Simulation summary

At the r2SCAN+rVV10 level, a free-standing (110) film of 6 cation layers cut from tetragonal (P42/nmc) ZrO2 (indexed on a 3.6 × 3.6 × 5.2 Å cell, at -1.5% biaxial strain, bare) (remark: not checked against measurements; it may have no barrier to the lower form; only metastable) shows a ⟨d_M–O⟩ for surface μ_2-O of 2.03 Å, an average Bader charge of 2-fold coordinated surface O of -1.27 e, a ⟨d_M–O⟩ for surface μ_4-O of 2.24 Å and an average Bader charge of 4-fold coordinated surface O of -1.34 e. At the r2SCAN+rVV10 level, an unsupported 8-cation-layer (011) slab cleaved from ferroelectric o-HfO2 (Pca21) (polar axis along c, 2 H2O adsorbed on each surface per 37 Å² cell) (remark: not checked against measurements) shows a mean bond length of oxygen with 2 cation neighbours on the negatively polarised face of 2.03 Å, a mean atoms-in-molecules (AIM) charge per O atom bonded to 2 cations at the negative (P−) polar face of -1.29 e, a mean bond length of oxygen with 3 cation neighbours on the negatively polarised face of 2.08 Å, a mean atoms-in-molecules (AIM) charge per O atom bonded to 3 cations at the negative (P−) polar face of -1.29 e, an average length of the bond from OH to its 1 coordinating metal ion at the negative polar termination of 2.04 Å and an average QTAIM charge of OH with 1 cation neighbor at the surface with negative polarization charge of -0.68 e. According to r2SCAN+rVV10, an unsupported 6-cation-layer (001) slab cleaved from ferroelectric o-Hf0.5Zr0.5O2 (Pca21) (polar axis c, Hf and Zr in alternate planes, at -3% biaxial strain, bare, faces named by its polarization as cut) (remark: not checked against measurements; the film left that phase as it relaxed, and what it became depends on the search) has a mean bond length of oxygen with 2 cation neighbours on the negatively polarised face of 2.01 Å, a mean atoms-in-molecules (AIM) charge per O atom bonded to 2 cations at the negative (P−) polar face of -1.26 e, a mean bond length of oxygen with 4 cation neighbours on the negatively polarised face of 2.23 Å and a mean atoms-in-molecules (AIM) charge per O atom bonded to 4 cations at the negative (P−) polar face of -1.33 e.